Simulation summary

We ran vdW-DF-cx on a 2D sheet of Ti₂Sn₃S₄Se₆ (Cm) (1L) and found that its CBM depth below vacuum is 5.55 eV.
We ran DFT-PBEsol on the (100) face of potassium manganese trifluoride (KMnF₃) (P2₁/m) (8.8 Å thin film) (remark: not the ground state) and found that its CBM depth below vacuum is 2.44 eV.
We ran DFT-HSE06 on the (100) surface of ZrAsS (Immm) (3.6 Å film) (remark: doubtful) and found that its CBM depth below vacuum is 3.65 eV.
When the (100) ScInCrF₆ surface (C2) (11.6 Å thin film) is calculated with DFT-HSE06, the CBM depth below vacuum is 2.09 eV.
When Sn substituting for I (site 2 of 2) in a sheet of LiInI4O12 (1 in 8) is calculated with DFT-PBEsol (remark: doubtful), the CBM depth below vacuum is 6.70 eV.
We ran DFT-HSE06 on the (110) Sr₂OTe surface (Cmcm) (8.1 Å thin film) and found that its CBM depth below vacuum is 1.84 eV.
When the (110) NaRaIrH₆ surface (F4̄3m) (8.4 Å thin film) is calculated with DFT-r2SCAN (remark: doubtful: the cells may differ in a second way, such as a distortion that only some of them made, so their differences needn't come from the stated change), the CBM depth below vacuum is 1.33 eV.
When the (001) surface of IrAsTe (P213) (9.2 Å film) is calculated with r2SCAN+rVV10, the CBM depth below vacuum is 4.73 eV.
When a 2D sheet of ordered In₀.₅Ga₀.₅S (Cm) (3-layer stack) is calculated with HSE03 (remark: doubtful), the CBM depth below vacuum is 3.38 eV.
We ran HISS on a (010) slab of Ge₃O₄ (roughly 12 angstroms thick) and found that its CBM depth below vacuum is 3.82 eV.
When the (11-20) surface of CsO3Br (R3m) (12.9 Å film) is calculated with DFT-r2SCAN, the CBM depth below vacuum is 2.15 eV.
We ran DFT-HSE06 on the (010) ordered Cd₀.₈Zn₀.₂Se₀.₂Te₀.₈ surface (Cm) (6.7 Å thin film) and found that its CBM depth below vacuum is 3.51 eV.